compound; symmetry; case; functional; remark; distance between Pd and its nearest neighbor As in the -1 charge state [Å]; displacement of Pd from the lattice site in charge state -1 [Å]
zinc-blende gallium arsenide; F-43m; Pd_Ga defect; r2SCAN; this charge state isn't settled; 2.40; 0.01